Simulation summary

- Ge2Sn3 (R3m), (0001) plane strained biaxially by +1.5%: HSE06 volume 31 Å3/atom
- AgPbBr3 (Pm): GGA-PBEsol volume 36 Å3/atom
- SrTaIr2Al (I-4m2): PET-MAD-S 1.6 (machine-learned potential) volume 20 Å3/atom
- Y2ScRh3Ni3In3 (Imm2): HSE12s volume 17 Å3/atom